Calculated properties

| Compound | Case | Method | Remark | Reaction energy ΔE<sub>r</sub> of the bare film with HF, releasing H<sub>2</sub>O, per pair of charges placed on the faces (negative if exothermic) [eV] |
|---|---|---|---|---|
| polar o-phase (Pca21) ZrO<sub>2</sub> (001) film with 6 layers of metal ions and vacuum on both sides | polar axis c, 1×2 cell, with 1 × (F⁻ added on the positive face and O replaced by F on the negative face) per 53 Å² cell | one-shot HSE06 on r2SCAN+rVV10 orbitals and geometries | not checked against measurements; includes the effect of the field from its faces' net charge; rough, as the bare film leaves this phase | -0.348 |